Computed values

According to DFT (LDA), Cd1 Pb1 Rb4 Sn1 Zn1 (#8) (remark: doubtful: it includes the strain energy of another functional's geometry) has a formation energy of -0.16 eV per atom.